GGA-PBEsol predicts that RuO2 (ruthenia) (No. 136) (rutile-type, tension parallel to [110] (other stress components fully relaxed)) (remark: past the first instability in r2SCAN) has a true tensile stress at 4.4% strain of 16.8 GPa, a true tensile stress at 5% strain of 18.6 GPa, a true tensile stress at 6.2% strain of 21.0 GPa, a true tensile stress at 6.9% strain of 21.3 GPa, a true tensile stress at 7.2% strain of 21.0 GPa and a true tensile stress at 7.5% strain of 12.9 GPa.
r²SCAN on HSE06 geometries predicts that a substitutional Ti impurity at the B site (Ti_B) in zinc-blende boron nitride (charge 0, spin 1/2, about D2d symmetry, nucleus: Ti with 4 N at 1.85 Å, part of the defect and with the most spin) (remark: not checked against measurements) has a ⁴⁷Ti quadrupolar coupling constant of 37.7 MHz.